formula	space group	system	functional	result	experimental value
Rb2BaCl6	P-1	-	G0W0 with the Bethe-Salpeter equation (from r²SCAN)	theoretical optical band gap (G0W0-BSE) 3.00 eV; lowest direct excitonic transition energy from G₀W₀ and the Bethe–Salpeter equation 3.00 eV; theoretical excitonic binding energy entering the optical bandgap 2.33 eV	-
AgHf14ZrO32	P1	-	PBE0	theoretical bandgap 2.74 eV	-
PbAc4Te3	I4/mmm	-	r²SCAN+rVV10	G-modulus 27 GPa; elastic modulus 69 GPa	-
rubidium molybdate	C2/m	(001) surface plane	r²SCAN+rVV10	ionization potential (IP) 6.64 eV	-
Ni7Pt3	Pmm2	point defect v_Ni[0], Ni-rich regime	DFT-r2SCAN	formation energy 1.09 eV	-
Hg4BeSe5	I-4	(100) surface plane	r²SCAN+rVV10	γ_surf 0.33 J/m2	-
Ag8BiCd16Al7S32	I-42m	-	r²SCANh	total magnetic moment per atom 0.00 μB per atom	-
Nb5As4	I4/m	(110) surface	the study of adsorption in HSE06+D4 (starting from r²SCAN's structures)	H adsorption energy (HSE06+D4) 0.01 eV; S adsorption energy (HSE06+D4) -1.31 eV; ΔE_H* − ΔE_S* at the HSE06-D4 level 1.32 eV	-
Y5Tl3	P63/mcm	-	DFT-r2SCAN	atomic volume 29.3 Å^3/atom	-
Bi2CoO6	P321	-	DFT-r2SCAN	elongation of the equilibrium morphology 1; flatness of the Wulff polyhedron 1.183; Wulff area fraction of the main facet family 42 %; area-weighted mean surface energy from the Wulff construction 0.76 J/m2; E_form (5 nm NP) -1.009 eV per atom; sphericity of the Wulff shape 0.95	-
Na2HgSnTe4	I-4	(001) surface	r²SCAN+rVV10	γ_surf 0.32 J/m2	-
pyrochlore lanthanum stannate	-	-	evGW0	theoretical bandgap 5.16 eV	band gap 4.5 eV (pyrochlore)